Within PET-MAD-S 1.6 (machine-learned potential), SrGeCl (R-3m) is found to have a bulk elastic modulus of 22 GPa. BeAl₂SiP₄ (I4̄2m, tetragonal) was studied in PET-OMat-S (machine-learned potential), where its bulk elastic modulus equals 85 GPa. NbV₃Au₄Al₄ (C2/m, monoclinic) was studied in MACE-MPA-0 (machine-learned potential) (remark: not the ground state), where its bulk elastic modulus equals 133 GPa. Within HSE06, Sc2RuPt (P4/mmm) is found to have a bulk elastic modulus of 157 GPa. HfRuCoP₂ (I4̄m2, tetragonal) was studied in PET-OMat-S (machine-learned potential), where its bulk elastic modulus equals 205 GPa. Within PET-MAD-S 1.6+D3(BJ) (machine-learned potential), Sb₂STeSe (P2/m, monoclinic) is found to have a bulk elastic modulus of 32 GPa. Within PET-OMAD-S (machine-learned potential), CdHgS₂ (I4̄2d, tetragonal) is found to have a bulk elastic modulus of 59 GPa. Within PBEsol, IrGe (Pnma, orthorhombic) is found to have a bulk elastic modulus of 192 GPa. Within PET-OMat-S (machine-learned potential), ZrZnSn₂ (P4/mmm, tetragonal) is found to have a bulk elastic modulus of 76 GPa. SrMg₂Se₃ (Immm, orthorhombic) was studied in SG4, where its bulk elastic modulus equals 56 GPa. TiTaZrAl₅ (P4/mmm, tetragonal) was studied in PET-OMat-S (machine-learned potential), where its bulk elastic modulus equals 113 GPa. CsO₃Cl (R3m, rhombohedral) was studied in PBEsol, where its bulk elastic modulus equals 16 GPa. ScSbO₄ (P2₁/c, monoclinic) was studied in r2SCAN, where its bulk elastic modulus equals 197 GPa. Within PET-OMAD-S (machine-learned potential), MgCd₂ZnSe₄ (P4̄2m, tetragonal) is found to have a bulk elastic modulus of 52 GPa. Sn₅GeSi₃C₃ (Cm, monoclinic) was studied in MACE-MPA-0 (machine-learned potential), where its bulk elastic modulus equals 90 GPa. Within MACE-MPA-0 (machine-learned potential), BaSrSnTe₃ (C2/m, monoclinic) is found to have a bulk elastic modulus of 27 GPa.